compound; space group; functional; formation enthalpy [eV atom⁻¹]
Al4GeO8; No. 12; HSE06; -2.81
In32P31S; No. 215; r2SCAN+rVV10; -0.35
Pt3Sb2; No. 72; r2SCAN; -0.38
GdTiSbO6; Pna21; r2SCAN; -2.84
ThCu5In; No. 62; r2SCAN; -0.23
Ca3Pt4Cd8; No. 225; r2SCAN; -0.57
CoCd3In8Sn4As16; I-4m2; r2SCAN+rVV10; -0.24
MgGa(HAsO4)(AsO4)·2H2O; P21; r2SCAN+rVV10; -1.57